DFT results

Q: What does PET-OMAD-S (machine-learned potential) give for the (010) surface of Cd2ZnSTe2 (space group Cm) (8.8 Å slab)?
A: The surface energy γ is 0.29 J/m².

Q: What does vdW-DF-C09 give for a neutral sodium vacancy (site 1 of 3) in Na2SeO3 (space group P321) (36-atom host supercell, chemical potentials taken from the elemental phases) (remark: doubtful: it includes the strain energy of another functional's geometry)?
A: The defect formation energy is 4.39 eV.

Task: estimate the WC result for O substituting for N (next to 1 Al and 5 Sc) in Sc3AlN4 (space group I4/mmm) (1 in 16) (remark: doubtful: it includes the strain energy of another functional's geometry).
Answer: substitution energy E_sub -2.57 eV

Q: What does PBEsol give for Sb3As5 (space group R3m)?
A: The calculated E_g is 0.00 eV.